Simulation summary

Calculations on CuAu-ordered GaInP2 (P-4m2) with MACE-MPA-0 (machine-learned potential) yield a volume of 23.8 Å³ per atom.